Computed values

formula; space group; case; functional; calculated smallest direct gap [eV]; lab value
GaBN2; P3m1; (11-20) surface, 7.2 Å film; LDA; 2.081; -
Al2PAs; P3m1; (11-20) surface, 7.8 Å film; PBEsol; 1.726; -
ferroelectric lithium tantalate(11-20); R3c; 10.4 Å film; PBE; 3.456; bulk LiTaO3 (R3c): smallest direct gap = 4.9 eV (298 K)
Sn2PbSeTe2(11-20); P3m1; 8.8 Å film; HSE06@PBE; 1.116; -
scheelite-type zirconium silicate(001); -; 5.3 Å film; PBE; 4.061; -
bismuth oxyselenide(101); I4/mmm; 3.7 Å film; PBE+D4; 1.954; -
InAlSbBi; R3m; (11-20) surface, 9.2 Å film; WC; 0.735; -
ordered MgS0.8Se0.2(11-20); R3m; 8.1 Å film; HSE06; 4.050; -